Calculated properties

Within r²SCAN+rVV10, Hf0.5Zr0.5O2 (Pbcn, SG 60) with antimony at 6.25% of cation sites, charge neutrality being kept by oxygen vacancies at 1.56% of oxygen sites (zero pressure, one Hf15Zr15Sb2O63 SQS) is found to have an effective coordination number of Sb of 5.3, a mean bond length around Sb of 2.181 Å, an effective coordination number of Hf of 5.8, a mean bond length around Hf of 2.079 Å, an effective coordination number of Zr of 5.7 and a mean bond length around Zr of 2.093 Å.